First-principles data

Within RPBE, Ta diffusion along the Σ5 (001) twist grain boundary in fcc Rh (remark: the same calculation in r2SCAN missed its lab check) is found to have a relative energy of substitutional Ta, referenced to the most stable Ta state there of 0.00 eV, an energy of the Ta–vacancy complex on Rh sites above the most stable Ta configuration there of 1.16 eV and a relative energy of the Ta interstitial or interstitialcy, referenced to the most stable Ta state there of 1.52 eV. Within DFT (r2SCAN), Ta diffusion along the coincidence interface of Ru(0001) with N-terminated TiN(111) (periodic interface cell with 16:13 surface cells, 13.9° between the lattices, TiN strain 0.3% × 0.3%) (remark: this method missed its lab check; an idealized interface) is found to have a relative energy of substitutional Ta, referenced to the most stable Ta state there of 0.00 eV and an energy of the Ta–vacancy complex on Ru sites above the most stable Ta configuration there of 0.88 eV.